Simulation summary

Compound & System & Theory & Carbon Bader net charge at a total defect charge of +6 [e] & Carbon Bader net charge at a total defect charge of +4 [e] \\
\hline
rutile germanium oxide & C(O) center & r²SCAN & 2.32 & 1.19 \\